Calculations on tetragonal Zr<sub>5</sub>B<sub>2</sub>Te [I4/mcm] with r2SCAN yield a theoretical band gap with spin-orbit coupling of 0.00 eV.